DFT results

With r2SCAN on HSE06 geometries, we obtain for the complex formed by a Ga-on-Mg substitution and a H interstitial in B1 magnesia (charge -1, spin 1/2, about C3v symmetry, nucleus: Mg with 6 O at 1.94 to 2.13 Å, 4.21 Å from the atom with the most spin, mean of 3 alike) (remark: this charge is never the stable one; the isotropic part lacks core polarization) an A$_{iso}$(²⁵Mg) of -2.78 MHz and an anisotropic ²⁵Mg hyperfine coupling constant b (A∥ = a + 2b) of -0.15 MHz.